Simulation summary

Within DFT-r2SCAN, ZnPt3S5O (Amm2) (remark: doubtful: it includes the strain energy of another functional's geometry) is found to have a ΔH_mix relative to Pt3ZnO6 (Cmmm) and Pt3ZnS6 (Cmmm) of 29.72 meV per atom.